Relaxed structures from a DFT study of Li on Ga's site at the perfect basal screw dislocation in GaN (P63mc)

They can include metastable forms and reference structures, such as a clean host or a free molecule. Learned potentials proposed many of the starting structures, and made any amorphous part.

The defect in the dipole's cell (Ga287LiN288, charge +2), relaxed in r2SCAN:
576
Lattice="16.6421 -15.5336 1.5917 16.5744 15.5336 -1.592 0 0 12.7345" pbc="T T T"
N 23.269 7.441 -0.673
Ga 10.363 8.082 -0.639
N 12.205 7.45 -0.482
Ga 21.432 8.089 -0.51
N 21.434 10.043 -0.49
Ga 12.213 10.65 -0.494
N 21.43 4.87 -0.406
Ga 12.219 5.499 -0.423
N 17.738 7.455 -0.407
Ga 15.898 8.089 -0.402
N 15.897 10.039 -0.404
Ga 17.737 10.677 -0.395
Ga 21.408 2.919 -0.254
N 15.906 4.862 -0.318
Ga 17.743 5.506 -0.325
N 17.73 12.628 -0.317
Ga 15.892 13.262 -0.293
N 12.205 2.261 -0.188
Ga 15.898 2.913 -0.15
N 17.73 2.272 -0.141
N 15.929 -0.318 0.131
Ga 17.759 0.325 0.102
N 21.41 -0.334 0.153
Ga 12.24 0.315 0.181
Ga 23.221 0.313 0.227
N 3.861 2.272 0.212
Ga 29.735 2.903 0.224
N 17.769 -2.904 0.311
Ga 15.93 -2.27 0.295
N 12.245 -2.918 0.393
Ga 21.451 -2.281 0.384
N 10.429 -0.324 0.38
N 25.999 2.212 0.399
Ga 12.242 -4.869 0.499
Ga 10.412 -2.271 0.54
Ga 23.301 -4.867 0.627
N 23.28 -2.925 0.569
Ga 7.605 2.901 0.555
N 7.614 4.85 0.606
N 10.403 -5.502 0.667
Ga 26.046 5.47 0.664
N 27.007 -5.498 0.922
Ga 6.699 -4.851 0.947
N 9.43 7.442 0.939
Ga 24.203 8.08 0.898
N 6.689 -2.894 0.972
Ga 27.012 -2.344 0.999
N 27.087 -0.434 1.003
Ga 24.212 2.878 1.049
N 24.218 4.836 0.995
Ga 9.442 5.489 0.957
N 20.502 7.456 1.096
Ga 13.134 8.085 1.12
N 13.135 10.034 1.109
Ga 20.504 10.676 1.118
N 28.857 -2.94 1.201
Ga 4.851 -2.274 1.181
N 9.393 2.244 1.238
N 13.147 4.858 1.193
Ga 20.507 5.507 1.19
N 14.974 7.451 1.189
Ga 18.663 8.092 1.178
N 18.663 10.042 1.187
Ga 14.974 10.673 1.191
Ga 6.642 0.347 1.322
N 18.669 4.867 1.272
Ga 14.984 5.502 1.261
N 14.97 12.623 1.283
Ga 18.656 13.265 1.283
N 4.836 -0.321 1.397
N 20.486 2.268 1.382
Ga 13.139 2.912 1.393
Ga 18.659 2.917 1.428
N 32.531 -0.321 1.469
Ga 1.145 0.326 1.49
Ga 28.827 0.311 1.463
N 14.971 2.269 1.456
N 14.994 -13.268 1.744
N 18.69 -0.317 1.717
Ga 15.002 0.32 1.707
Ga 20.521 0.329 1.723
Ga 18.679 -12.614 1.761
N 13.176 -0.323 1.787
N 24.225 -0.343 1.824
N 28.807 2.244 1.816
Ga 4.793 2.924 1.842
N 18.698 -10.664 1.919
Ga 15.011 -10.034 1.938
N 15.009 -2.91 1.903
Ga 18.694 -2.268 1.894
N 13.174 -10.685 2.015
Ga 20.534 -10.024 2
N 15.006 -8.084 2.002
Ga 18.695 -7.44 2.008
N 18.699 -5.489 1.994
Ga 15.008 -4.861 1.997
N 20.532 -2.903 1.988
Ga 13.171 -2.274 1.957
Ga 9.441 0.314 1.964
N 6.592 2.242 2.024
Ga 26.98 2.841 1.999
N 20.535 -8.076 2.09
Ga 13.165 -7.453 2.077
N 13.171 -5.502 2.085
Ga 20.538 -4.856 2.059
N 24.242 -5.493 2.246
N 9.462 -2.906 2.172
Ga 24.232 -2.244 2.153
N 26.983 4.809 2.222
Ga 6.663 5.49 2.187
N 9.466 -8.106 2.258
Ga 24.235 -7.449 2.288
Ga 9.47 -4.859 2.27
N 7.634 -5.497 2.517
Ga 26.075 -4.846 2.503
N 23.272 7.437 2.51
Ga 10.364 8.089 2.543
N 26.061 -2.883 2.578
Ga 7.637 -2.259 2.553
N 10.388 4.849 2.588
Ga 23.279 5.481 2.597
N 12.203 7.45 2.701
Ga 21.434 8.088 2.673
N 21.435 10.041 2.693
Ga 12.199 10.687 2.687
N 3.919 -2.904 2.772
Ga 29.776 -2.273 2.823
N 7.686 -0.313 2.763
Li 25.996 0.249 2.799
N 23.245 2.249 2.77
Ga 10.378 2.907 2.826
N 21.438 4.866 2.78
Ga 12.219 5.5 2.76
N 17.738 7.455 2.775
Ga 15.899 8.09 2.781
N 15.898 10.04 2.78
Ga 17.738 10.678 2.788
Ga 21.427 2.914 2.933
N 15.906 4.863 2.866
Ga 17.744 5.505 2.857
N 17.732 12.629 2.866
Ga 15.895 13.266 2.89
N 29.784 -0.324 3.012
Ga 3.9 0.336 3.037
N 12.204 2.261 2.995
N 17.731 2.272 3.04
Ga 15.899 2.914 3.032
N 2.076 -0.318 3.055
Ga 31.609 0.323 3.08
N 17.755 -13.261 3.331
Ga 15.924 -12.619 3.348
N 15.932 -0.318 3.314
Ga 17.763 0.326 3.285
N 21.488 -0.311 3.35
Ga 12.239 0.315 3.364
Ga 23.337 0.336 3.367
N 3.862 2.273 3.395
Ga 29.747 2.921 3.416
N 15.938 -10.67 3.514
Ga 17.774 -10.026 3.516
N 17.771 -2.903 3.495
Ga 15.932 -2.269 3.478
N 21.465 -10.659 3.592
Ga 12.243 -10.047 3.63
N 17.772 -8.076 3.594
Ga 15.932 -7.443 3.591
N 15.935 -5.492 3.589
Ga 17.774 -4.854 3.577
N 12.245 -2.917 3.576
Ga 21.473 -2.262 3.571
N 10.429 -0.324 3.563
N 12.235 -8.094 3.677
Ga 21.467 -7.442 3.693
N 21.474 -5.488 3.665
Ga 12.242 -4.867 3.681
Ga 10.411 -2.271 3.723
N 26.036 2.401 3.7
Ga 7.605 2.902 3.737
Ga 10.396 -7.454 3.832
N 10.403 -5.5 3.849
Ga 23.311 -4.84 3.814
N 23.31 -2.884 3.766
N 7.614 4.851 3.788
N 23.304 -8.089 3.86
Ga 26.053 5.484 3.852
N 27.008 -5.492 4.102
Ga 6.7 -4.851 4.129
Ga 9.442 5.492 4.139
N 9.43 7.445 4.12
Ga 24.203 8.084 4.08
N 6.689 -2.895 4.154
Ga 27.008 -2.179 4.204
N 24.221 4.853 4.191
Ga 24.188 2.9 4.295
N 20.502 7.457 4.278
Ga 13.133 8.093 4.298
N 13.132 10.044 4.281
Ga 20.503 10.677 4.3
N 28.833 -2.893 4.383
Ga 4.851 -2.274 4.364
N 9.392 2.244 4.421
N 13.147 4.859 4.375
Ga 14.982 5.504 4.443
Ga 20.506 5.508 4.371
N 14.971 7.454 4.371
Ga 18.663 8.092 4.36
N 18.663 10.043 4.371
Ga 14.973 10.677 4.372
N 27.093 -0.239 4.457
Ga 6.642 0.347 4.505
N 18.669 4.868 4.455
N 14.969 12.627 4.464
Ga 18.656 13.265 4.466
N 4.836 -0.321 4.58
Ga 28.871 0.349 4.64
N 14.97 2.269 4.637
N 20.485 2.274 4.562
Ga 13.138 2.913 4.576
Ga 18.657 2.918 4.609
N 32.538 -0.317 4.652
Ga 1.15 0.328 4.673
N 15.001 -13.262 4.927
Ga 18.68 -12.613 4.943
N 18.704 -0.314 4.895
Ga 15.002 0.321 4.888
Ga 20.537 0.337 4.897
N 13.177 -0.322 4.969
N 28.838 2.293 5.014
Ga 4.793 2.925 5.025
N 18.699 -10.662 5.101
Ga 15.017 -10.027 5.118
N 15.009 -2.908 5.086
Ga 13.171 -2.274 5.14
Ga 18.7 -2.265 5.074
N 24.311 -0.292 5.15
Ga 9.44 0.314 5.147
N 13.181 -10.668 5.196
Ga 20.535 -10.021 5.181
N 15.01 -8.078 5.184
Ga 18.696 -7.439 5.19
N 18.702 -5.487 5.176
Ga 15.01 -4.859 5.179
Ga 20.542 -4.852 5.24
N 20.539 -2.899 5.165
N 6.592 2.242 5.206
N 20.537 -8.072 5.27
Ga 13.169 -7.446 5.256
N 13.172 -5.497 5.266
Ga 27.033 2.979 5.253
N 9.466 -8.095 5.439
N 24.247 -5.484 5.429
N 9.462 -2.905 5.355
Ga 24.251 -2.238 5.37
N 27.011 4.905 5.424
Ga 6.663 5.489 5.369
Ga 24.237 -7.442 5.47
Ga 9.47 -4.858 5.453
N 7.634 -5.494 5.7
Ga 26.082 -4.833 5.675
Ga 7.637 -2.258 5.736
N 23.269 7.448 5.695
Ga 10.363 8.089 5.723
N 26.076 -2.875 5.755
N 10.388 4.849 5.77
Ga 23.271 5.498 5.791
N 7.685 -0.312 5.946
Ga 12.218 5.502 5.942
N 12.203 7.453 5.882
Ga 21.43 8.092 5.856
N 21.434 10.045 5.877
Ga 12.207 10.676 5.869
N 3.92 -2.903 5.955
Ga 29.776 -2.259 6.002
Ga 26.071 0.35 5.986
N 23.205 2.254 5.964
Ga 10.378 2.907 6.009
N 15.905 4.863 6.048
N 21.431 4.876 5.966
Ga 17.742 5.507 6.039
N 17.737 7.456 5.958
Ga 15.898 8.091 5.963
N 15.897 10.041 5.962
Ga 17.737 10.678 5.971
N 17.732 12.629 6.05
Ga 21.402 2.928 6.124
Ga 15.893 13.265 6.074
N 2.076 -0.317 6.24
N 29.808 -0.313 6.205
Ga 3.9 0.336 6.221
N 12.204 2.261 6.177
N 17.729 2.273 6.22
Ga 15.897 2.914 6.213
Ga 31.625 0.327 6.27
N 17.761 -13.259 6.514
Ga 15.931 -12.615 6.531
N 15.934 -0.317 6.495
N 21.455 -0.318 6.543
Ga 12.239 0.315 6.546
Ga 17.765 0.326 6.462
Ga 23.263 0.349 6.602
N 3.863 2.273 6.578
Ga 29.77 2.926 6.606
N 15.94 -10.666 6.697
Ga 17.776 -10.024 6.699
N 17.772 -2.902 6.674
Ga 15.933 -2.269 6.659
N 10.428 -0.324 6.746
N 21.464 -10.659 6.774
Ga 12.271 -10.012 6.819
N 17.774 -8.075 6.776
Ga 15.933 -7.44 6.774
N 15.936 -5.49 6.772
N 21.472 -5.489 6.848
Ga 17.775 -4.854 6.759
N 12.245 -2.916 6.758
Ga 21.465 -2.269 6.758
N 26.007 2.263 6.782
N 12.247 -8.068 6.861
Ga 21.466 -7.442 6.875
Ga 12.244 -4.866 6.865
Ga 10.412 -2.271 6.906
Ga 7.604 2.9 6.92
N 23.304 -8.09 7.04
Ga 10.4 -7.449 7.016
N 10.404 -5.496 7.032
Ga 23.31 -4.845 6.998
N 23.304 -2.889 6.955
N 7.613 4.85 6.97
Ga 26.05 5.513 7.044
N 27.009 -5.49 7.282
Ga 6.698 -4.848 7.313
N 6.689 -2.892 7.338
Ga 9.441 5.488 7.322
N 9.43 7.441 7.301
Ga 24.199 8.094 7.267
Ga 27.02 -2.253 7.401
Ga 24.218 2.912 7.437
N 24.222 4.862 7.371
Ga 4.851 -2.273 7.548
N 20.5 7.461 7.462
Ga 13.134 8.087 7.481
Ga 18.66 8.094 7.544
N 13.134 10.036 7.466
Ga 20.502 10.678 7.484
N 28.849 -2.911 7.565
N 27.041 -0.313 7.587
N 9.392 2.244 7.604
N 13.146 4.858 7.557
N 18.664 4.87 7.638
Ga 14.982 5.502 7.626
Ga 20.5 5.514 7.557
N 14.973 7.452 7.554
N 18.661 10.044 7.554
Ga 14.973 10.674 7.556
N 14.969 12.624 7.649
Ga 6.641 0.347 7.69
N 20.47 2.273 7.748
Ga 18.655 13.265 7.65
N 4.835 -0.32 7.765
N 32.542 -0.319 7.844
Ga 28.851 0.325 7.799
N 14.97 2.269 7.82
Ga 13.138 2.912 7.758
Ga 18.647 2.921 7.794
Ga 1.152 0.327 7.86
N 15.02 -13.259 8.116
Ga 18.681 -12.613 8.128
N 18.687 -0.317 8.08
Ga 15.001 0.32 8.069
Ga 20.511 0.336 8.087
N 13.176 -0.322 8.152
N 28.817 2.269 8.177
Ga 4.792 2.923 8.21
N 18.699 -10.663 8.285
Ga 15.026 -10.024 8.307
N 15.01 -2.907 8.268
N 20.53 -2.904 8.348
Ga 13.171 -2.274 8.323
Ga 18.692 -2.268 8.258
N 24.289 -0.307 8.343
Ga 9.441 0.314 8.331
N 13.192 -10.662 8.387
Ga 20.535 -10.023 8.364
N 15.013 -8.075 8.369
Ga 13.173 -7.441 8.447
Ga 18.695 -7.44 8.374
N 18.699 -5.489 8.359
Ga 15.011 -4.858 8.363
Ga 20.538 -4.857 8.423
N 6.592 2.242 8.391
Ga 26.99 2.916 8.37
N 20.536 -8.075 8.453
N 13.173 -5.492 8.453
N 9.462 -2.903 8.539
N 9.463 -8.075 8.628
N 24.241 -5.496 8.612
Ga 9.471 -4.856 8.637
Ga 24.244 -2.253 8.559
N 26.998 4.858 8.588
Ga 6.662 5.483 8.552
Ga 24.234 -7.452 8.652
N 7.632 -5.487 8.885
Ga 26.076 -4.857 8.862
N 26.065 -2.906 8.945
Ga 7.637 -2.258 8.92
N 23.267 7.448 8.878
Ga 10.365 8.076 8.907
N 10.387 4.848 8.954
Ga 23.269 5.496 8.969
Ga 21.429 8.093 9.041
N 3.919 -2.902 9.139
N 7.686 -0.312 9.131
N 23.201 2.246 9.127
N 21.429 4.875 9.147
Ga 12.22 5.497 9.126
N 12.206 7.446 9.065
N 17.737 7.457 9.142
Ga 15.897 8.09 9.147
N 15.897 10.04 9.146
N 21.433 10.046 9.061
Ga 12.206 10.664 9.054
Ga 29.775 -2.271 9.188
Ga 26.04 0.321 9.166
Ga 10.378 2.905 9.193
N 15.904 4.863 9.231
Ga 17.74 5.508 9.224
Ga 17.737 10.678 9.155
N 17.729 12.63 9.234
Ga 21.401 2.926 9.301
Ga 15.891 13.263 9.257
N 2.075 -0.318 9.428
N 29.781 -0.323 9.377
Ga 3.899 0.336 9.407
Ga 31.606 0.322 9.448
N 12.205 2.261 9.362
N 17.724 2.273 9.406
Ga 15.893 2.914 9.398
Ga 17.753 0.326 9.647
N 17.765 -13.26 9.701
Ga 15.936 -12.616 9.721
N 15.925 -0.318 9.679
N 21.439 -0.323 9.723
Ga 12.24 0.315 9.73
Ga 15.929 -2.27 9.844
Ga 23.245 0.346 9.792
N 3.863 2.272 9.764
Ga 29.746 2.912 9.779
N 15.943 -10.667 9.885
Ga 17.778 -10.026 9.885
Ga 17.773 -4.856 9.943
N 12.246 -2.915 9.943
N 17.767 -2.905 9.858
Ga 21.455 -2.275 9.941
N 10.429 -0.323 9.93
N 25.994 2.242 9.946
N 21.462 -10.661 9.958
Ga 12.256 -10.028 9.999
N 12.241 -8.079 10.044
N 17.774 -8.076 9.961
Ga 15.934 -7.442 9.961
N 15.934 -5.491 9.957
N 21.466 -5.497 10.031
Ga 21.463 -7.449 10.059
Ga 12.244 -4.864 10.05
N 23.29 -2.904 10.133
Ga 10.412 -2.271 10.09
Ga 7.604 2.9 10.105
N 23.301 -8.098 10.222
Ga 10.4 -7.444 10.204
N 10.405 -5.493 10.218
Ga 23.303 -4.858 10.181
N 7.613 4.85 10.156
Ga 26.048 5.49 10.215
Ga 24.201 8.086 10.45
N 27.011 -5.508 10.464
Ga 6.698 -4.847 10.498
N 6.689 -2.892 10.523
N 24.218 4.851 10.549
Ga 9.442 5.486 10.508
N 9.431 7.439 10.488
Ga 27.012 -2.276 10.58
Ga 24.206 2.901 10.604
N 20.5 7.459 10.647
N 13.136 10.028 10.649
Ga 4.851 -2.273 10.732
N 27.024 -0.333 10.737
N 13.147 4.858 10.743
Ga 20.501 5.511 10.741
N 14.975 7.45 10.739
Ga 13.135 8.08 10.665
Ga 18.661 8.093 10.729
N 18.661 10.044 10.738
Ga 14.974 10.671 10.74
Ga 20.502 10.677 10.669
N 28.845 -2.922 10.75
N 9.393 2.244 10.789
N 18.664 4.87 10.822
Ga 14.984 5.501 10.811
N 14.968 12.623 10.833
Ga 18.655 13.264 10.834
N 4.836 -0.321 10.949
Ga 6.642 0.346 10.874
N 20.469 2.271 10.928
Ga 13.138 2.911 10.944
N 32.524 -0.32 11.027
Ga 1.142 0.326 11.044
Ga 28.829 0.312 10.978
N 14.97 2.269 11.007
Ga 18.647 2.92 10.977
N 15.004 -13.264 11.294
Ga 18.681 -12.614 11.315
N 13.176 -0.322 11.338
N 18.673 -0.32 11.26
Ga 15.001 0.32 11.257
Ga 20.495 0.333 11.266
Ga 18.687 -2.27 11.442
N 28.806 2.254 11.356
Ga 4.793 2.923 11.394
N 18.699 -10.664 11.472
Ga 15.017 -10.031 11.489
N 18.695 -5.492 11.544
Ga 15.01 -4.86 11.548
N 15.009 -2.909 11.454
N 20.522 -2.912 11.53
Ga 13.171 -2.274 11.509
N 24.266 -0.323 11.495
Ga 9.441 0.314 11.515
Ga 26.98 2.899 11.543
N 13.182 -10.675 11.566
Ga 20.535 -10.026 11.55
N 15.01 -8.081 11.553
N 20.534 -8.078 11.638
Ga 13.169 -7.448 11.629
Ga 18.694 -7.442 11.559
N 13.172 -5.498 11.637
Ga 20.534 -4.863 11.607
N 6.592 2.242 11.575
N 9.462 -2.904 11.724
Ga 24.231 -2.272 11.734
Ga 6.662 5.485 11.739
N 9.464 -8.091 11.808
Ga 24.231 -7.463 11.835
N 24.234 -5.513 11.792
Ga 9.47 -4.857 11.822
N 26.992 4.841 11.766
Ga 26.068 -4.882 12.039
N 7.633 -5.492 12.068
N 26.049 -2.939 12.111
Ga 7.637 -2.259 12.104
N 10.388 4.848 12.14
Ga 23.272 5.486 12.15
N 3.918 -2.903 12.323
N 7.686 -0.312 12.314
Ga 25.991 0.308 12.327
N 23.202 2.23 12.305
Ga 29.771 -2.283 12.372
Ga 10.378 2.906 12.378
N 2.074 -0.318 12.608
N 29.757 -0.331 12.563
Ga 3.898 0.336 12.589
Ga 31.597 0.32 12.637
N 17.756 -13.262 12.884
Ga 15.924 -12.62 12.902
N 15.937 -10.672 13.068
N 21.464 -10.661 13.144
Ga 17.773 -10.028 13.069
N 17.772 -8.078 13.146
Ga 15.931 -7.445 13.144
N 15.934 -5.494 13.142
Ga 17.772 -4.857 13.129
Ga 12.249 -10.04 13.18
N 12.239 -8.089 13.228
Ga 21.462 -7.45 13.244
N 21.462 -5.5 13.216
N 23.302 -8.095 13.412
Ga 10.397 -7.456 13.386
